Simulation summary

Within transition-state theory on rev-vdW-DF2//r2SCAN+rVV10, the reaction MoO2Cl2 → MoO2Cl* + Cl* at a full inhibitor layer of (dimethylamino)trimethylsilane (bound by SiMe3(NMe2) + F* → C2H6N* + SiC3H9F; 2.5 per nm²) on a-HfO2 (F coverage: 6.7 nm⁻²) (1.19 nm² cell, gas at 10 Pa) (remark: not checked against measurements; from a constrained structure, not a true saddle; one patch of a glass that a learned potential made; the slab has a lower form; with estimated vibrations) is found to have a lg(k/s⁻¹) for the reaction starting from the adsorbed state, 400 °C of 8.9. The reaction PhPO3H2 → C6H6O3P* + H* (by O-H scission, opening one of the surface's Si-O bonds; PhPO3H2 = phenylphosphonic acid) on methylated amorphous SiO2 as a model for SiOCH, with 2.8 Si–CH3 nm⁻² and 1.4 OH nm⁻² (1.45 nm² cell, gas at 10 Pa) was studied in transition-state theory on HSE06-D3(BJ)//r2SCAN+rVV10 (remark: r2SCAN+rVV10 missed its lab check on sticking probabilities; a lower path may exist; one patch of a glass that a learned potential made; the slab may have a lower form; with estimated vibrations), where its lg(k/s⁻¹) for the reaction starting from the adsorbed state, 250 °C equals -5.3. The reaction Co(C5H5)* + H2 → CoH(C5H5)* + H* (with that H on an atom that held the fragment) on amorphous Al2O3 with 7.2 OH per nm², carrying the product of O-H* + CoCp2 → O-Co(C5H5)* + CpH (1.11 nm² cell, gas at 10 Pa) was studied in transition-state theory on ωB97M-V//r2SCAN+rVV10 (remark: not checked against measurements; includes a rearrangement of the surface; one patch of a glass that a learned potential made; the precursor's own reaction is doubtful; the reference surface isn't in its lowest form; the slab has a lower form; with estimated vibrations), where its lg(k/s⁻¹) for the reaction starting from the adsorbed state, 250 °C equals 9.2. Within transition-state theory on rev-vdW-DF2//r2SCAN+rVV10, the reaction [C7H5O2]* + MoCl5 → Cl* + [C7H5O2]MoCl4* at a full inhibitor layer of benzoic acid (bound by PhCOOH → C7H5O2* + ½ H2; 5.6 per nm²) on bare TiN(100) slab (1.78 nm² cell, gas at 10 Pa) (remark: not checked against measurements; each molecule is taken to wait as the bound ion; from a constrained structure, not a true saddle; its electronic state is in doubt; the adsorbed precursor is ionized, so this holds only at about one per cell; with estimated vibrations) is found to have a lg(k/s⁻¹) for the reaction starting from the adsorbed state, 400 °C of -61.7. Within transition-state theory on optB88-vdW//r2SCAN+rVV10, the reaction Ru(tmm)(CO)3 → Ru(tmm)(CO)2* + CO* (Ru(tmm)(CO)3 = tricarbonyl(trimethylenemethane)ruthenium) at a full inhibitor layer of FC6H4NH2 (bound by FC6H4NH2 → C6H5NF* + ½ H2; 2.5 per nm²) on bare Ru(0001) surface (1.57 nm² cell, gas at 10 Pa) (remark: not checked against measurements; from a constrained structure, not a true saddle; the inhibitors move aside, over an unknown barrier; the top may be a constrained point on the way into the layer; with estimated vibrations) is found to have a lg(k/s⁻¹) for the reaction starting from the adsorbed state, 250 °C of -3.2. The reaction Al(iBu)3 → Al(iBu)2* + iBu* (Al(iBu)3 = triisobutylaluminium) at a full inhibitor layer of butanethiol (bound by BuSH → C4H9S* + ½ H2; 6.1 per nm²) on bare W(110) surface (1.48 nm² cell, gas at 10 Pa) was studied in transition-state theory on rev-vdW-DF2//r2SCAN+rVV10 (remark: not checked against measurements; from a constrained structure, not a true saddle; with estimated vibrations), where its lg(k/s⁻¹) for the reaction starting from the adsorbed state, 250 °C equals -99.2. The reaction [C4H8O]H* + MoCl5 → [C4H8O]MoCl4* + HCl at a full inhibitor layer of butanal (bound by butanal + H* → C4H9O*; 3.0 per nm²), less one molecule per cell, on hydroxylated m-ZrO2(-111) surface (4.5 bridging OH/nm²) (1.33 nm² cell, gas at 10 Pa) was studied in transition-state theory on HSE06-D3(BJ)//r2SCAN+rVV10 (remark: not checked against measurements; other bonds change too; with estimated vibrations), where its lg(k/s⁻¹) for the reaction starting from the adsorbed state, 400 °C equals 8.5. The reaction [C6H13S]* + MoCl5 → Cl* + [C6H13S]MoCl4* at a full inhibitor layer of hexanethiol (bound by HexSH → C6H13S* + ½ H2; 5.9 per nm²), less one molecule per cell, on bare Mo(110) surface (1.54 nm² cell, gas at 10 Pa) was studied in transition-state theory on optB88-vdW//r2SCAN+rVV10 (remark: not checked against measurements; from a constrained structure, not a true saddle; the adsorbed precursor is ionized, so this holds only at about one per cell; the reference layer relaxed to a lower form; the top may be a constrained point on the way into the layer; with estimated vibrations), where its lg(k/s⁻¹) for the reaction starting from the adsorbed state, 400 °C equals 4.1. Within transition-state theory on rev-vdW-DF2//r2SCAN+rVV10, the reaction Ru(EtCp)2 → Ru(EtCp)* + EtCp* (Ru(EtCp)2 = bis(ethylcyclopentadienyl)ruthenium) at a full inhibitor layer of (dimethylamino)trimethylsilane (bound by SiMe3(NMe2) → SiC5H14N* + ½ H2; 1.9 per nm²) on bare Ir(111) surface (1.59 nm² cell, gas at 10 Pa) (remark: not checked against measurements; a higher saddle may lie on the way; from a constrained structure, not a true saddle; the inhibitors move aside, over an unknown barrier; the top may be a constrained point on the way into the layer; with estimated vibrations) is found to have a lg(k/s⁻¹) for the reaction starting from the adsorbed state, 250 °C of -12.5. The reaction [C3H7O]* + Ru(EtCp)2 → EtCp* + [C3H7O]Ru(EtCp) (Ru(EtCp)2 = bis(ethylcyclopentadienyl)ruthenium) at a full inhibitor layer of isopropanol (bound by iPrOH → C3H7O* + ½ H2; 3.4 per nm²) on bare Cu(111) surface (1.48 nm² cell, gas at 10 Pa) was studied in transition-state theory on rev-vdW-DF2//r2SCAN+rVV10 (remark: not checked against measurements; a lower path may exist; an inhibitor lifts off the surface, over an unknown barrier; from a constrained structure, not a true saddle; includes a rearrangement of the surface; the products lie above the transition state; the top may be a constrained point on the way into the layer; with estimated vibrations), where its lg(k/s⁻¹) for the reaction starting from the adsorbed state, 250 °C equals -7.1. Within transition-state theory on rev-vdW-DF2//r2SCAN+rVV10, the reaction MoO2Cl2 → MoOCl2(H)* + O* (in which the surface's Si-Ge bond parts, with what it took from the surface in brackets, with further changes of bonds) on Si0.5Ge0.5(100) with OH on each dimer's Si and H on its Ge, on alternate sides of the row (1.22 nm² cell, gas at 10 Pa) (remark: this method missed its lab check on sticking probabilities; a lower, reacted state exists; one random arrangement of the alloy; with estimated vibrations) is found to have a lg(k/s⁻¹) for the reaction starting from the adsorbed state, 250 °C of 4.9. Within transition-state theory on HSE06-D3(BJ)//r2SCAN+rVV10, the reaction Ru(dmbd)(CO)3 → RuC9H10O3* (in which the surface's Si-N bond parts; Ru(dmbd)(CO)3 = tricarbonyl(2,3-dimethylbutadiene)ruthenium) on amorphous Si3N4 slab terminated by F (4.3 per nm²) and NH (4.3 per nm²) (1.16 nm² cell, gas at 10 Pa) (remark: r2SCAN+rVV10 missed its lab check on sticking probabilities; its edge-sharing tetrahedra may be unusually reactive; one patch of a glass that a learned potential made; the slab has a lower form; with estimated vibrations) is found to have a lg(k/s⁻¹) for the reaction starting from the adsorbed state, 250 °C of -9.2. The reaction [C4H9S]* + Hf(NMe2)4 → NMe2* + [C4H9S]Hf(NMe2)3 (Hf(NMe2)4 = tetrakis(dimethylamido)hafnium) at a full inhibitor layer of butanethiol (bound by BuSH → C4H9S* + H*; 3.6 per nm²), less one molecule per cell, on clean CoSi2(111) terminated by a Si-Co-Si trilayer (1.10 nm² cell, gas at 10 Pa) was studied in transition-state theory on optB88-vdW//r2SCAN+rVV10 (remark: not checked against measurements; with estimated vibrations), where its lg(k/s⁻¹) for the reaction starting from the adsorbed state, 250 °C equals -9.6. The reaction MoO2(acac)2 → MoO2(acac)* + acac* (MoO2(acac)2 = bis(acetylacetonato)dioxomolybdenum) on bare Pt(111) surface (1.67 nm² cell, gas at 10 Pa) was studied in transition-state theory on rev-vdW-DF2//r2SCAN+rVV10 (remark: this method missed its lab check on sticking probabilities; a lower path may exist; a structure isn't fully relaxed; the saddle covers only part of the step; with estimated vibrations), where its lg(k/s⁻¹) for the reaction starting from the adsorbed state, 250 °C equals 1.6. Within transition-state theory on rev-vdW-DF2//r2SCAN+rVV10, the reaction CoCp(CO)2 → Co(CO)2* + C5H5* (CoCp(CO)2 = dicarbonyl(cyclopentadienyl)cobalt) at a full inhibitor layer of (dimethylamino)trimethylsilane (bound by SiMe3(NMe2) → SiC5H14N* + ½ H2; 2.0 per nm²), less one molecule per cell, on bare Co(0001) surface (1.47 nm² cell, gas at 10 Pa) (remark: not checked against measurements; from a constrained structure, not a true saddle; other bonds change too; with estimated vibrations) is found to have a lg(k/s⁻¹) for the reaction starting from the adsorbed state, 250 °C of 1.5. Within transition-state theory on optB88-vdW//r2SCAN+rVV10, the reaction Ru(EtCp)2 → C14H17Ru* + H* (by C-H scission; Ru(EtCp)2 = bis(ethylcyclopentadienyl)ruthenium) at a full inhibitor layer of bis(dimethylamino)dimethylsilane (bound by SiMe2(NMe2)2 + H* → SiC4H12N* + C2H7N; 1.9 per nm²) on disordered RuO2 layer on Ru(0001), with 3.8 OH per nm² (a model of ruthenium's native oxide) (1.57 nm² cell, gas at 10 Pa) (remark: not checked against measurements; an unconfirmed saddle; its electronic state is in doubt; one patch of a glass that a learned potential made; with estimated vibrations) is found to have a lg(k/s⁻¹) for the reaction starting from the adsorbed state, 250 °C of -16.5. The reaction Ru(tmm)(CO)3 → Ru(tmm)(CO)2* + CO (Ru(tmm)(CO)3 = tricarbonyl(trimethylenemethane)ruthenium) at a full inhibitor layer of aniline (bound by aniline + OH* → C6H6N* + H2O; 3.6 per nm²), less one molecule per cell, on wurtzite CoO(0001) with 5.7 bridging OH per nm² (a model of cobalt's native oxide) (1.40 nm² cell, gas at 10 Pa) was studied in transition-state theory on HSE06-D3(BJ)//r2SCAN+rVV10 (remark: not checked against measurements; from a constrained structure, not a true saddle; with estimated vibrations), where its lg(k/s⁻¹) for the reaction starting from the adsorbed state, 250 °C equals -7.2. Within transition-state theory on rev-vdW-DF2//r2SCAN+rVV10, the reaction Ru(EtCp)2 → C14H17Ru* + H* (by C-H scission; Ru(EtCp)2 = bis(ethylcyclopentadienyl)ruthenium) on bare TiC(100) slab (1.21 nm² cell, gas at 10 Pa) (remark: this method missed its lab check on sticking probabilities; crowded by its periodic images; with estimated vibrations) is found to have a lg(k/s⁻¹) for the reaction starting from the adsorbed state, 250 °C of 4.1. Within transition-state theory on optB88-vdW//r2SCAN+rVV10, the reaction Ru(C5H5)(CO)2* + H2 → RuH(CO)2* + CpH on amorphous TiO2 with 4.1 OH per nm², carrying the product of O-H* + RuCpEt(CO)2 → O-Ru(C5H5)(CO)2* + C2H6 (1.46 nm² cell, gas at 10 Pa) (remark: not checked against measurements; one patch of a glass that a learned potential made; with estimated vibrations) is found to have a lg(k/s⁻¹) for the reaction starting from the adsorbed state, 250 °C of -9.5.